{"formula": "Co3NbNi3Ta", "sg": "Amm2, no. 38", "xc": "PBEsol+SOC", "mean density of states in a window of roughly ±0.2 eV centred on EF [states/eV per atom]": 0.734, "maximum site-projected spin moment [μ_B]": 0.250, "magnitude of the largest atomic orbital magnetic moment [μ_B]": 0.010}